HSE run on tetragonal GeSi7 (space group I-42m, No. 121) finished: calculated band gap = 1.08 eV
MVS run on trigonal Al3Rh2 (space group P-3m1, No. 164), on the lattice of Pt2Al3 finished: density of states within about 0.2 eV of the Fermi level = 0.571 states/eV per atom
r²SCAN run on tetragonal Hf2Ge (space group I4/mcm, No. 140), -1% uniaxial strain along [110] finished: density of states within about 0.2 eV of the Fermi level = 0.336 states/eV per atom, energy relative to the unstrained cell = 1.374 meV/atom, uniaxial stress, positive in tension = -2.292 GPa
r²SCAN run on anhydrite (calcium sulfate) (space group Cmcm, No. 63) finished: longest distance from S to its first shell of neighbours = 1.480 Å